We ran optB88-vdW//r2SCAN+rVV10 on the reaction O-H* + Cu(dmap)2 → O-Cu(dmap)* + Hdmap (Cu(dmap)2 = bis(1-dimethylamino-2-propoxo)copper) at a full inhibitor layer of (dimethylamino)trimethylsilane (bound by SiMe3(NMe2) + H* → SiC3H9* + C2H7N; 2.8 per nm²) on amorphous SiO2 surface with an OH density of 4.1 nm⁻² (1.45 nm² supercell) (remark: not checked against measurements; crowded by its periodic images; one patch of a glass that a learned potential made; the slab has a lower form) and found that its ΔE‡ (from the adsorbed state) is 1.86 eV. When the reaction [C4H9S]* + MoO2Cl2 → Cl* + [C4H9S]MoO2Cl at a full inhibitor layer of butanethiol (bound by BuSH → C4H9S* + ½ H2; 5.7 per nm²), less one molecule per cell, on clean iridium (111) surface (1.59 nm² supercell) is calculated with rev-vdW-DF2//r2SCAN+rVV10 (remark: not checked against measurements; from a constrained structure, not a true saddle; the products lie above the transition state; the top may be a constrained point on the way into the layer), the transition-state energy relative to the separated reactants is -0.27 eV. We ran transition-state theory on r2SCAN+rVV10 on bis(ethylcyclopentadienyl)ruthenium adsorbed on a full inhibitor layer of butanethiol (bound by BuSH → C4H9S* + ½ H2; 5.3 per nm²), less one molecule per cell, on (110)-oriented W with a (2×1) superstructure of O in threefold hollows (one O per two surface W atoms) (1.70 nm² slab cell, gas phase at 10 Pa) (remark: not checked against measurements; the reference layer relaxed to a lower form; with estimated vibrations) and found that its log10 of the equilibrium fractional coverage by the intact molecule at 250 °C, ignoring reactions is -7.7. We ran optB88-vdW//r2SCAN+rVV10 on the reaction [C2H3O2]* + HfCpCl3 → Cl* + [C2H3O2]Hf(C5H5)Cl2* (HfCpCl3 = trichloro(cyclopentadienyl)hafnium) at a full inhibitor layer of acetic acid (bound by AcOH → C2H3O2* + ½ H2; 6.7 per nm²) on clean copper (111) surface (1.48 nm² supercell) (remark: not checked against measurements) and found that its transition-state energy relative to the separated reactants is 0.47 eV, its ΔE‡ (from the adsorbed state) is 1.02 eV and its ΔE_r for forming the adsorbed products from the non-interacting reactants is -0.88 eV. When Mo(CO)6 adsorbed on a full inhibitor layer of hexafluoroacetylacetone (enol) (bound by Hhfac → C5HO2F6* + ½ H2; 2.8 per nm²), less one molecule per cell, on bare TiN(100) slab (1.78 nm² slab cell, gas phase at 10 Pa) is calculated with transition-state theory on rev-vdW-DF2//r2SCAN+rVV10 (remark: not checked against measurements; its electronic state is in doubt; with estimated vibrations), the log10 of the equilibrium fractional coverage by the intact molecule at 250 °C, ignoring reactions is -13.6. When the reaction Hf(NMe2)4 → HfC8H24N4(H)* (in which the surface's O-H bond parts, with what it took from the surface in brackets; Hf(NMe2)4 = tetrakis(dimethylamido)hafnium) at a full inhibitor layer of (3-aminopropyl)triethoxysilane (bound by APTES + H* → SiC7H18NO2* + C2H6O; 1.7 per nm²), less one molecule per cell, on amorphous HfO2 surface with an OH density of 6.7 nm⁻² (1.19 nm² supercell) is calculated with r2SCAN+rVV10 (remark: not checked against measurements; from a constrained structure, not a true saddle; one patch of a glass that a learned potential made; the reference layer relaxed to a lower form), the transition-state energy relative to the separated reactants is -1.11 eV and the ΔE‡ (from the adsorbed state) is 0.35 eV. We ran r2SCAN+rVV10 on the reaction MeSO3H → CH3O3S* + H* (by C-H scission; MeSO3H = methanesulfonic acid) on clean ruthenium (0001) surface (1.01 nm² supercell) (remark: not checked against measurements) and found that its reaction energy with the products still adsorbed and the surface annealed, referenced to the separated reactants is -1.90 eV. We ran r2SCAN+rVV10 on H2 adsorbed on amorphous Si3N4 with 4.3 NH2 and 4.3 NH per nm², carrying the product of N-H* + Ru(EtCp)(NC4H4) → N-Ru(EtCp)* + pyrrole (1.16 nm² supercell) (remark: one patch of a glass that a learned potential made; the precursor's own reaction is doubtful; the slab has a lower form) and found that its closest approach of the molecule's H to any surface N atom is 2.76 Å and its net molecular charge in the adsorbed state (Bader partitioning) is -0.01 e. We ran transition-state theory on optB88-vdW//r2SCAN+rVV10 on the reaction O-[C4H11Si]* + MoO2Cl2 → O-MoOCl2(O[C4H11Si])* at a full inhibitor layer of butylsilane (bound by SiH3(nBu) + H* → SiC4H11* + H2; 2.7 per nm²) on amorphous Al2O3 surface with an OH density of 7.2 nm⁻² (1.11 nm² slab cell, gas phase at 10 Pa) (remark: not checked against measurements; from a constrained structure, not a true saddle; one patch of a glass that a learned potential made; the slab has a lower form; with estimated vibrations) and found that its log10 k_fwd (k_fwd in s⁻¹, adsorbed reactant) at 400 °C is 6.4. When the reaction O-H* + Hf(NMe2)4 → O-Hf(NMe2)3* + HNMe2 (Hf(NMe2)4 = tetrakis(dimethylamido)hafnium) at a full inhibitor layer of butylphosphonic acid (bound by BuPO3H2 + OH* → PC4H10O3* + H2O; 3.4 per nm²), less one molecule per cell, on a-MoO3 surface (4.1 OH nm⁻²) representing the native oxide of molybdenum (1.46 nm² supercell) is calculated with HSE06-D3(BJ)//r2SCAN+rVV10 (remark: not checked against measurements; a structure isn't fully relaxed; its electronic state is in doubt; one patch of a glass that a learned potential made; the reference layer relaxed to a lower form), the ΔE_r for forming the adsorbed products from the non-interacting reactants is -2.16 eV and the reaction energy to the fully separated products, referenced to the separated reactants is -1.98 eV. We ran transition-state theory on rev-vdW-DF2//r2SCAN+rVV10 on the reaction [C2H3O2]* + HfCl4 → Cl* + [C2H3O2]HfCl3* at a full inhibitor layer of acetic acid (bound by AcOH → C2H3O2* + ½ H2; 6.8 per nm²) on clean cobalt (0001) surface (1.47 nm² slab cell, gas phase at 10 Pa) (remark: not checked against measurements; from a constrained structure, not a true saddle; the top may be a constrained point on the way into the layer; with estimated vibrations) and found that its log k_b (base 10, backward reaction, s⁻¹) at 250 °C is 6.2 and its lg(r_f / s⁻¹) per site, reverse reaction excluded, T = 250 °C is 3.3. When the reaction Mo(CO)6 → Mo(CO)5* + CO* at a full inhibitor layer of (dimethylamino)trimethylsilane (bound by SiMe3(NMe2) → SiC5H14N* + ½ H2; 2.0 per nm²) on clean molybdenum (110) surface (1.54 nm² slab cell, gas phase at 10 Pa) is calculated with transition-state theory on r2SCAN+rVV10 (remark: not checked against measurements; from a constrained structure, not a true saddle; its electronic state is in doubt; the inhibitors move aside, over an unknown barrier; the rate leaves out the wait in a deeper state, so may be far too fast; the top may be a constrained point on the way into the layer; with estimated vibrations), the log10 of the site-normalized net reaction rate in s⁻¹ at 150 °C, with competing channels neglected is -5.5, the log10 of the site-normalized net reaction rate in s⁻¹ at 250 °C, with competing channels neglected is -5.1 and the log10 of the site-normalized net reaction rate in s⁻¹ at 350 °C, with competing channels neglected is -4.7. We ran ωB97M-V//r2SCAN+rVV10 on the reaction Si-H* + SiCl4 → Si-Cl* + SiHCl3 on Si0.5Ge0.5(100)-(2×1):H (1 H per dimer atom) (1.22 nm² supercell) (remark: r2SCAN+rVV10 missed its lab check on barriers; one random arrangement of the alloy) and found that its ΔE‡ (from the adsorbed state) is 1.75 eV and its transition-state energy relative to the separated reactants is 1.32 eV.